First-principles data

Mn₃Co₃SiAs₂ (P-62m, hexagonal) was studied in DFT-PBE, where its ΔH_f equals -0.31 eV atom⁻¹.
double perovskite Gd₂MgIrO₆ was studied in DFT (r2SCAN), where its ΔH_f equals -2.74 eV atom⁻¹.
AlSbTe (C2/m, monoclinic) was studied in r²SCANh, where its ΔH_f equals -0.37 eV atom⁻¹.
B₄PS₃ (P2/m, monoclinic) was studied in hybrid DFT (HSE06), where its ΔH_f equals -0.42 eV atom⁻¹.